Compound, Symmetry, Case, Theory, Remark, Result
ZrCo6Ge6, P6/mmm, -, DFT-PBEsol, -, density of states within about 0.4 eV of the Fermi level 0.764 states/eV per atom
Co3NiSi8, C2/m, under uniaxial strain of +0.5% in the [010] direction, DFT-PBEsol, -, "density of states within about 0.4 eV of the Fermi level 0.282 states/eV per atom; energy relative to the unstrained cell 0.214 meV/atom; uniaxial stress, positive in tension 1.099 GPa"
TaNb5P6, P-6, -, DFT-PBEsol, doubtful, density of states within about 0.4 eV of the Fermi level 0.407 states/eV per atom
Sc3AlB2N6, Amm2, -, rev-vdW-DF2, -, density of states within about 0.4 eV of the Fermi level 0.146 states/eV per atom